Task: estimate the r2SCAN result for a Zn atom (with a share of the trapped electrons; neighbours O at 2.02, 2.05 and 2.09 Å; nearest metal Ga at 2.38 Å; 1.51 Å from the defect) at an O vacancy (charge 0; the missing O was bonded to 1 In, 1 Ga and 2 Zn; nearest metals Zn at 1.5 Å, Ga at 2.0 Å, Zn at 2.3 Å, In at 2.9 Å and Ga at 3.3 Å) in InGaZnO4 in the amorphous state (remark: a learned potential made the glass).
Answer: Δns in the atomic sphere relative to the same atom without the defect 0.11